- BaCo3O6 (Cmcm): r2SCAN ρ 5.40 g cm⁻³, formation energy with respect to competing phases -36 meV atom⁻¹, atomisation energy per atom 5.06 eV/atom, total density of states (TDOS) at EF 0.21 per eV per atom